DFT results

r²SCAN gives monoclinic Sn$_{6}$S$_{5}$Se (space group C2/m, No. 12) a lowest optical-branch frequency at the BZ center (negative for an imaginary mode) of -82.23 cm^-1.
AFQMC predicts that rhombohedral SrIn$_{2}$P$_{2}$ (space group R$\bar{3}$m, No. 166) has an E$_{coh}$ per atom of 3.527 eV per atom.